DFT results

## Ru(tmm)(CO)3 adsorbed on Ru(10-11), tmm: trimethylenemethane
optB88-vdW//rev-vdW-DF2 results
remark: the same calculation in rev-vdW-DF2 missed its lab check
adsorption energy (negative if bound): -4.00 eV
formation energy (against Ru(s), CH4(g), H2O(g) and H2(g)): 5.94 eV

## hydroxylated m-ZrO₂(1̄11) slab carrying 4.5 bridging OH per nm², reaction C3H9OSi* + H2 → C3H10OSi + H* at a full inhibitor layer of (dimethylamino)trimethylsilane (bound by SiMe3(NMe2) + H* → SiC3H9* + C2H7N; 3.0 per nm²), 10 Pa gas pressure, 1.33 nm² cell
transition-state theory on ωB97M-V//r2SCAN+rVV10 results
remark: r2SCAN+rVV10 missed its lab check on layers' densities and losses; a higher saddle may lie on the way; a lower path may exist
Arrhenius activation energy of the reaction from the adsorbed state (250 °C): 1.22 eV
log10 of the rate constant of the reaction from the adsorbed state in s⁻¹ (250 °C): -3.1
log10 of the reverse rate constant in s⁻¹ (250 °C): 10.9
log10 of the reaction probability per collision (250 °C): -17.3

## the aqueous equilibrium [Sb(OH)6]⁻ + Cl⁻ + H⁺ ⇌ [SbCl(OH)5]⁻ + H2O
ωB97M-V/SMD//B3LYP-D4 with 12 explicit outer waters plus a DLPNO-CCSD(T) correction found without them results
remark: not checked against measurements, and ωB97M-V/SMD's mean absolute error on binding constants is 1.8 log units
log10 of the equilibrium constant at 25 °C: 1.1

## tetragonal PbTiO₃ [P4mm], Bi dopant on a Pb site (Bi_Pb)
HSE06 results
remark: a further charge may be stable; this method missed its lab check
highest stable charge: 1 e
lowest stable charge: 0.00 e

## 1.3×10²¹ cm⁻³ Sn-doped SiC (polytype 4H, P63mc, C-site dopant fraction 2.78%), neutral dopants periodically arranged on hexagonal sites (4 Si neighbors, symmetry 3m), undoped lattice constants from r2SCAN, SOC omitted
TASK on r2SCAN geometries results
remark: not checked against measurements; another form is close in energy, and other methods may prefer it
number of free carriers per dopant in the host's bands: 0.00

## gas-phase ion-pair formation e⁻ + InCl3(OMe2) → InCl2(OMe2)⁺ + Cl⁻ + e⁻
r2SCAN-D4//ωB97X-D3(BJ) results
remark: not checked against measurements
thermochemical threshold energy at 0 K: 7.36 eV

## a free-standing (110) film of 4 cation layers cut from rutile (P42/mnm) TiO2, 2×1 cell, with 4 H2O taken up on each face per 38 Å² cell
one-shot HSE06 on r2SCAN+rVV10 orbitals and geometries results
remark: this method missed its lab check; some molecules are loosely bound and turn easily; sensitive to the arrangement of H; the k-mesh can miss a band edge
ionisation energy (from the bulk band edge, mean of both faces): 7.12 eV

## dissociation of adsorbed HCHO into adsorbed CH₂ and O on the Al/Rh-terminated RhAl(110) surface
rev-vdW-DF2 results
C-O distance in the transition state (breaking bond): 2.06 Å
magnitude of the transition state's imaginary frequency (rigid slab): 296 cm-1
net Bader charge on the adsorbate in the transition state: -1.44 e
zero-point correction to the forward barrier: -0.08 eV

## (0001) surface of β-Si₃N₄ covered by 6.0 NH₂ and 6.0 NH per nm², reaction N-H* + N-SiCl3* → (N)2SiCl2* + HCl (later ligand exchange; following N-H* + SiCl4 → N-SiCl3* + HCl; the grafted Si is bonded to one NH of the surface), lateral cell area of 1.50 nm²
HSE06-D3(BJ)//r2SCAN+rVV10 results
remark: r2SCAN+rVV10 missed its lab check on barriers
activation barrier: 1.92 eV
reverse barrier (from the adsorbed products): 1.67 eV

## amorphous In-Ga-Zn-O (In:Ga:Zn = 2:2:1), Zn atom (bonded to 4 O; 3.65 Å from the defect) at interstitial H (charge +1; as a hydroxyl; nearest metals In at 2.3 Å, In at 2.6 Å, In at 2.7 Å, In at 2.7 Å and Ga at 3.0 Å)
r2SCAN results
remark: such values missed their lab check; a learned potential made the glass; includes a lasting rearrangement of the glass
quadrupole coupling C_Q of ⁶⁷Zn: 28.8 MHz
field-gradient asymmetry η: 0.54

## gaseous HOF, name: hypofluorous acid
binary-encounter-Bethe (BEB) theory on Hartree-Fock orbitals with an ωB97M-V threshold results
remark: not checked against measurements
electron energy at the peak of the ionization cross section: 114 eV

## amorphous MoO₃ with 4.1 OH/nm² (model of the native oxide on Mo), (cyclopentadienyl)tris(dimethylamido)hafnium adsorbed, slab cell with a surface area of 1.46 nm²
r2SCAN+rVV10 results
remark: an electron probably moves on adsorption; one patch of a glass that a learned potential made
shortest distance from the molecule's Hf to the surface's O: 2.00 Å
shortest distance from the molecule's N to the surface's Mo: 2.37 Å
elongation of the molecule's most stretched Hf-N bond on adsorption: 10 %
net Bader charge of the adsorbed molecule: 0.94 e

## interstitial hydrogen just below the silicon-terminated (111) surface of CoSi₂, least tightly bound of 5 adsorbed H per cell (10.1 per nm²), incorporated at its most favorable site 2.58 to 5.16 Å into the slab, with the others kept on the surface
r2SCAN+rVV10 on rescaled rev-vdW-DF2 geometries results
remark: the same calculation in rev-vdW-DF2 missed its lab check on pure metals; the thin clean slab is slightly more stable with its upper planes slid
energy relative to H on the surface: 1.30 eV

## stepped 4H-SiC(0001) surface with bilayer steps, H-terminated except at the reaction site, reaction CH3* → CH2* + H* (decomposition of an adsorbed fragment; the group's H moves to a surface C atom that is two bonds from its site) at two neighbouring atoms of a step's edge (C-CH3 and bare C), lateral cell area of 2.62 nm²
r2SCAN+rVV10 results
H-C distance at the transition state (a bond that the reaction forms): 1.48 Å
C-H distance at the transition state (a bond that the reaction breaks): 1.48 Å
lower bound on the transition state's imaginary frequency: 1933 cm-1

## the aqueous cleavage of the Si-C bond of Si(OSiH3)3-CH3 (a cluster model of a low-k organosilicate) by H3PO4, 3 further explicit waters, etchant at 1 mol/L, direct path with no adduct
ωB97M-V/C-PCM//B3LYP-D4 results
remark: this method missed its lab check
Gibbs energy barrier at 25 °C (largest rise from the reactants or any minimum reached first): 193.4 kJ/mol
log10 of the Eyring rate per bond in s⁻¹ (25 °C, 1 mol/L of etchant): -21.1

## gaseous Sr(allyl)2⁻, doublet, anion of: bis(allyl)strontium
ωB97X-D3(BJ) results
shortest Sr-C distance (center to ligand): 2.748 Å
longest Sr-C distance (center to ligand): 2.787 Å
allyl-Sr-allyl angle: 115 degrees

## bilayer of GaSe-type Ga2SSe (Se-Ga-Ga-S from the bottom) on H-MoTe2 in AbA BccB stacking, stacking order: bottom → top, anions: uppercase, in-plane lattices: strained to match
rev-vdW-DF2 results
remark: not checked against measurements
electrostatic potential step (vacuum above minus below): -244.6 mV
interlayer shear mode of rigid layers: 15.4 cm-1
interlayer breathing mode of rigid layers: 26.1 cm-1

## low-density a-InGaZnO₄ model with ρ = 4.75 g·cm⁻³, O atom (bonded to 2 In and 1 Ga; 3.63 Å from the defect) at an O vacancy (charge 0; the missing O was bonded to 3 In; nearest metals In at 1.9 Å, In at 2.0 Å, In at 3.0 Å, Zn at 3.3 Å and In at 3.6 Å)
LAK on r2SCAN geometries results
remark: such values missed their lab check; a learned potential made the glass; the sign means little, as η is near 1
quadrupole coupling C_Q of ¹⁷O: -3.44 MHz

## CCHC(O)CHC adsorbate on Rh(211)
rev-vdW-DF2 results
remark: this method missed its lab check
formation energy (against CH4(g), H2O(g) and H2(g)): 5.28 eV

## cleavage of the ZrClBr₂–Cl bond in gas-phase ZrCl₂Br₂
B2GP-PLYP-D3(BJ)//ωB97X-D3(BJ) results
remark: not checked against measurements
bond dissociation energy at 0 K: 4.94 eV

## bare (100)-oriented TiN relative to amorphous Si₃N₄ with surface group densities of 4.3 nm⁻² for NH₂ and 4.3 nm⁻² for NH, initial uptake of tricarbonyl(trimethylenemethane)ruthenium after the inhibitor benzotriazole (100 Pa; a full layer wherever it stays), 10 Pa precursor partial pressure
transition-state theory on rev-vdW-DF2//r2SCAN+rVV10 (no better than guessing on published processes) results
remark: this method missed its lab check on sticking probabilities; first steps on ideal surfaces, not a film's selectivity; one patch of a glass that a learned potential made; the limits are for a further step that takes 1 s or no time; the slab has a lower form; this approach missed its lab check on selectivity; uptake on Si3N4 may be too low; uptake on TiN(100) is rough
lower limit of log10 of the uptake rate on TiN(100) over that on Si3N4 (150 °C): -42.4
lower limit of log10 of the uptake rate on TiN(100) over that on Si3N4 (250 °C): -34.7
lower limit of log10 of the uptake rate on TiN(100) over that on Si3N4 (350 °C): -29.4
upper limit of log10 of the uptake rate on TiN(100) over that on Si3N4 (150 °C): -36.4
upper limit of log10 of the uptake rate on TiN(100) over that on Si3N4 (250 °C): -27.6
upper limit of log10 of the uptake rate on TiN(100) over that on Si3N4 (350 °C): -23.5

## tetragonal (P42/nmc) HfO2 with Al on 12.5% of the cation sites and compensating vacancies on 3.12% of the O sites, with the dopants filling adjacent cation planes in turn, normal to the polar phase's b axis, stress-free, Hf28Al4O62 cell
LDA results
remark: not checked against measurements; the tetragonal cell is distorted, and is tetragonal only on average
mean optical permittivity: 4.96

## gaseous Ga2(NHtBu)2Cl4 in the saturated vapor over solid Ga2(NHtBu)2Cl4, molecular crystal, SG P21/c, 2 f.u./primitive cell
r2SCAN+rVV10//rev-vdW-DF2 results
remark: the same calculation in rev-vdW-DF2 missed its lab check on differences between like compounds; melting and decomposition are ignored; a very soft mode may overstate the entropy and pressure
mole fraction (at the temperature where the vapor pressure is 1 Torr): 1

## reaction SiF(OSiH₃)(g) + e⁻ → SiF⁺(g) + SiH₃O(g) + 2e⁻
CCSD(T)//ωB97X-D3(BJ) results
remark: not checked against measurements
thermochemical threshold energy at 0 K: 13.10 eV

## gaseous B(CF3)2, name: bis(trifluoromethyl)boron
ωB97X-D3(BJ) results
zero-point energy: 0.838 eV

## amorphous SiO₂ with one OH group to six Si, containing one interstitial In atom, Fermi energy at midgap
DD-PBE0 on r2SCAN geometries results
remark: not checked against measurements; the glass is a bond-switching model
most stable charge state: 1 e

## gas-phase ion-pair formation e⁻ + MoO2Cl2(OMe2) → MoO2Cl2⁻ + Me2O⁺ + e⁻
B2GP-PLYP-D3(BJ)//ωB97X-D3(BJ) results
remark: not checked against measurements
thermochemical threshold energy at 0 K: 7.98 eV

## monoclinic HfO₂ [P2₁/c], Ti–N complex (Ti_Hf–Nᵢ), ground-state structure at each charge state q
r2SCAN results
remark: the supercell may bias an open shell's anisotropy; not checked against measurements
lowest principal value of the elastic dipole (positive if it expands the crystal) (charge +2, Fermi level at the valence band top): -3.5 eV
middle principal value of the elastic dipole (positive if it expands the crystal) (charge +2, Fermi level at the valence band top): -0.1 eV
highest principal value of the elastic dipole (positive if it expands the crystal) (charge +2, Fermi level at the valence band top): 3.2 eV

## amorphous In-Ga-Zn-O (In:Ga:Zn = 3:2:1), O atom (bonded to 3 In and 1 Ga at 1.88 to 2.27 Å), undefected host, quenched structure no. 1
r2SCAN with semicore states results
remark: such values missed their lab check; a learned potential made the glass; the sign means little, as η is near 1
quadrupole coupling C_Q of ¹⁷O: 1.78 MHz

## gaseous Ir(OH), name: hydroxoiridium
ωB97M-V//ωB97X-D3(BJ) results
ground-state spin multiplicity: 3

## slab model of the tetragonal Hf₀.₅Zr₀.₅O₂ (101) surface (P42/nmc, free-standing, 5 cation layers), indexing cell 3.6 × 3.6 × 5.2 Å, alternate-plane Hf/Zr order, substitution per face: 1 × (2 F for one O) per 45 Å²
r2SCAN on r2SCAN+rVV10 geometries results
remark: not checked against measurements
surface energy (mean of both faces, relative to the crystal and free HF and H2O at 0 K): 0.4 J/m2
energy relative to the bulk monoclinic (P21/c) phase and free HF and H2O at 0 K: 212.8 meV per cation
energy of the crystal that it was cut from relative to the bulk monoclinic (P21/c) phase: 114.1 meV per cation
energy change from the bare film (per O replaced by 2 F, taking up HF and giving off H2O, negative if favorable): -2.604 eV
magnitude of the difference between its faces' vacuum levels: 0.03 eV

## the aqueous half-reaction [Co(C3H4N2)(H2O)5]³⁺ + e⁻ ⇌ [Co(C3H4N2)(H2O)5]²⁺, ligand, in any protonation state: pyrazole
r2SCAN-D4/SMD//B3LYP-D4 with 12 explicit outer waters results
remark: the method's mean absolute error on like measurements is 0.30 V
standard reduction potential vs SHE: 0.95 V